Simulation summary

When Si on the N site (Si(N)) (next to 2 Ga and 2 In) in ordered In₀.₄Ga₀.₄Al₀.₂N (Cm, #8) (site fraction 1/25) is calculated with PBEsol, the energy of substitution is 4.47 eV.
When a (100)-oriented AuMnO₃ surface (P2₁/m, #11) (film 8.9 angstroms in thickness) is calculated with PBEsol (remark: not the ground state; doubtful), the electron work function is 6.24 eV.
We ran r2SCAN on Se on the As site (Se(As)) (site 1 of 2) in ordered CdSnAs₁.₅Sb₀.₅ (C2, #5) (site fraction 1/12) (remark: doubtful) and found that its energy of substitution is -0.12 eV.
When Na₃P₂SbSr₃ (P6̄2m, #189) is calculated with HSE06, the CBM effective mass is 0.20 m0.
When As on the Ge site (As(Ge)) (site 8 of 8) in Ge₈SiSn₃ (Cm, #8) (site fraction 1/24) is calculated with HSE06 (remark: doubtful: it includes the strain energy of another functional's geometry), the energy of substitution is 0.40 eV.
When Hf₂NTi₂ (Cmmm, #65) is calculated with r2SCAN, the theoretical bandgap is 0.00 eV.
We ran PBEsol on S on the O site (S(O)) (site 8 of 8) in ordered Mg₀.₂₅Zn₀.₇₅WO₄ (P2, #3) (site fraction 1/32) and found that its energy of substitution is 3.56 eV.
When Li₃Na₃Ni₂O₆Zn (P31m, #157) is calculated with TASK, the magnetic moment per atom is 0.27 Bohr magnetons per atom.
We ran HSE12s on a sheet of PdSnS4 (P2/m) (2 layers) and found that its theoretical bandgap is 1.64 eV.
When Mo₂N₄TiV (P3m1, #156) is calculated with r2SCAN, the density of states N(E) averaged over approximately EF ± 0.4 eV is 0.506 states/eV per atom.
When Cd7HgS2Se6 (P3m1) is calculated with r2SCAN, the unit cell dimension a is 8.597 Å and the unit-cell parameter c is 7.010 Å.
When As on the S site (As(S)) (site 5 of 5) in ordered SnS₁.₂₅Se₀.₂₅Te₀.₅ (Pm, #6) (site fraction 1/10) is calculated with vdW-DF2, the density of states N(E) averaged over approximately EF ± 0.4 eV is 0.246 states/eV per atom.
When AuBr₃I₂K₂ (P1, #1) is calculated with PBEsol, the V/N is 35.9 Å3/atom.
When the (100) surface of Fe3Al2 (Fdd2) (4.3 Å film) is calculated with HSE06, the theoretical bandgap is 0.00 eV.
We ran r2SCAN on a (001)-oriented AlO₄V surface (C2/m, #12) (film 18.1 angstroms in thickness) and found that its mean nearest-neighbour distance is 1.764 Å, its geometric slab thickness excluding atomic radii is 16.49 Å and its minimum interatomic distance is 1.650 Å.
When ordered Sn₀.₅Ge₀.₅Se₀.₅Te₀.₅ (R3m, #160) is calculated with PBEsol, the unit cell dimension a is 4.179 Å, the unit-cell parameter c is 20.92 Å, the volumetric mass density is 6.264 g/cc, the mean nearest-neighbour distance is 2.853 Å and the minimum interatomic distance is 2.851 Å.